Compound & System & Functional & Remark & Result \\
\hline
amorphous HfO2 with 6.7 OH per nm² & reaction Hf(NO3)4 → Hf(NO3)3* + NO3* at a full inhibitor layer of (dimethylamino)trimethylsilane (bound by SiMe3(NMe2) + H* → SiC3H9* + C2H7N; 2.5 per nm²), less one molecule per cell,, 1.19 nm² cell & HSE06-D3(BJ)//r2SCAN+rVV10 & not checked against measurements; one patch of a glass that a learned potential made & transition-state energy (relative to the separated reactants) -1.70 eV; activation barrier (from the adsorbed state) 0.32 eV; shift of the transition-state energy by the inhibitor (inhibited less uninhibited surface, each at its best site) 0.59 eV; reaction energy (from the separated reactants to the adsorbed products) -2.02 eV \\
bare W(110) & (diisopropylamino)silane adsorbed on a full inhibitor layer of butanethiol (bound by BuSH → C4H9S* + ½ H2; 6.1 per nm²), 1.48 nm² cell, gas at 10 Pa & transition-state theory on optB88-vdW//r2SCAN+rVV10 & not checked against measurements; with estimated vibrations & log10 of the equilibrium fractional coverage by the intact molecule, ignoring reactions (250 °C) -9.3 \\